Computed values

According to r2SCAN meta-GGA, Ba8Sb3P in Amm2 (remark: doubtful: the cell and its end members may not have kept one structure) has a Ba2Sb–Ba2P mixing energy (I4/mmm endmembers as reference) of 14.65 meV per atom.